Calculated properties

HfGeTe4 [Cmc21], neutral Va(Ge), 36-atom host supercell, chemical potentials taken from the elemental phases
functional: PBE
remark: doubtful: it includes the strain energy of another functional's geometry
E_form: 1.15 eV

yttrium niobate [P2/c], neutral H(i), 24-atom supercell
functional: PBE
maximum change in position of a host atom: 0.230 Å

wurtzite MgTe [P63mc], (10-10) surface, 15.8 Å film
functional: PBE
electron affinity: 3.21 eV

TlIn [R-3m]
functional: WC
density of states within about 0.4 eV of the Fermi energy: 0.504 states/eV per atom

WMoC [P3m1], (11-20) surface, 4.6-Å-thick slab
functional: PBEsol
E_vac − E_F: 4.18 eV

Si7P [Amm2], intermediate pair
functional: GFN1-xTB (tight binding)
theoretical E_LUMO − E_HOMO: 0.000 eV

zinc-blende HgSe [F-43m], (110) surface, 4.4 Å film
functional: TPSS
electron affinity: 4.21 eV

beta-silicon nitride, neutral Va(Si), 28-atom supercell
functional: LDA
remark: doubtful: the moment doesn't fit the electron count, so bands are partly filled on this k-mesh
theoretical maximum gap around the Fermi energy: 3.326 eV
theoretical E_LUMO − E_HOMO: 0.000 eV
lab value: undoped Si3N4 (amorphous): band gap 5.0 eV (approximate value)

wurtzite aluminum arsenide [P63mc], (11-20) surface, 8.0-Å-thick slab
functional: RPBE+D3
theoretical E_g^dir: 1.717 eV
lab value: bulk AlAs (F-43m): smallest direct gap 3.1 eV (300 K, at Gamma)

CdH2O2 [P-3m1]
functional: optB88-vdW
m_h* (harmonic average over directions): 1.211 m_e

magnesium fluoride [Imma]
functional: PBE
unit cell dimension a: 3.905 Å
b-axis lattice constant: 6.388 Å
unit-cell edge length c: 8.958 Å

Nb6PtAu [Pm-3]
functional: PBE
density of states within about 0.4 eV of the Fermi energy: 1.095 states/eV per atom
isotropic shear modulus μ (Hill approximation): 80.00 GPa
VRH Young's modulus: 211.2 GPa
ΔH_mix relative to Nb3Au (Pm-3n) and Nb3Pt (Pm-3n): -3.049 meV atom⁻¹
Poisson's ratio from the Hill-averaged bulk and shear moduli: 0.320
aggregate compressional wave velocity V_P: 5.204 km s⁻¹

In2AlSb3 [P3m1], neutral In vacancy (site 2 of 2), 24-atom cell, from the pure elements
functional: PBE
remark: doubtful: it includes the strain energy of another functional's geometry
E_form: 1.43 eV

BiSbSe2Te [R3m]
functional: optB88-vdW
elastic constant C13: 22.20 GPa
elastic constant C33: 39.48 GPa
elastic constant C44: 24.49 GPa
Poisson's ratio from the Hill-averaged bulk and shear moduli: 0.251

Ba2CuO2Br [R-3m], neutral Va(O), 24-atom host supercell, chemical potentials taken from the elemental phases
functional: PBEsol
E_form: 4.94 eV

ordered Hf0.75Zr0.25O2 [Amm2], neutral Va(O) (site 1 of 6), 24-atom host supercell, chemical potentials taken from the elemental phases
functional: PBE
E_form: 5.90 eV

GaAlNAs [R3m]
functional: PBE
unit cell dimension a: 3.546 Å
unit-cell edge length c: 18.27 Å
density: 4.649 g/cm3
mean nearest-neighbour distance: 2.110 Å
shortest interatomic distance d_min: 1.997 Å

GeBiSbSe4 [R3m], sheet, 2 monolayers
functional: rev-vdW-DF2
mean nearest-neighbour distance: 2.811 Å
thickness excluding van der Waals radii: 23.70 Å
mean layer spacing: 13.16 Å

Mg2GaAl3O8 [C2/m], neutral H(i), 28-atom host supercell, chemical potentials taken from the elemental phases
functional: MACE-MPA-0 (machine-learned potential)
E_form: 1.67 eV

Ge2SiN4 [I-42d]
functional: r2SCAN
unit cell dimension a: 6.727 Å
unit-cell edge length c: 6.609 Å

SrAl4 [I4/mmm], (100) surface, 4.4 Å film
functional: PBEsol
remark: doubtful
density of states within about 0.2 eV of the Fermi energy: 0.610 states/eV per atom

In3PAsSb [Imm2], (010) surface, 8.9-Å-thick slab
functional: HSE06
electron affinity: 3.80 eV

CaAl2Si2 [P-3m1], As(Si), 1 of 12 replaced
functional: PBEsol
density of states within about 0.4 eV of the Fermi energy: 0.143 states/eV per atom

geikielite (magnesium titanate) [R-3], (0001) surface, 13.9-Å-thick slab
functional: BLYP
electron affinity: 2.22 eV